rhombohedral yttrium oxyfluoride, interstitial Pd (Pd(i))
functional: DFT (r2SCAN)
Bader charge of the Pd atom (defect charge +4): 1.23 e
Bader charge of the Pd atom (defect charge +3): 0.99 e
Bader charge of the Pd atom (defect charge +1): 0.56 e
Bader charge of the Pd atom (defect charge 0): 0.06 e
Bader charge of the Pd atom (defect charge -2): -0.93 e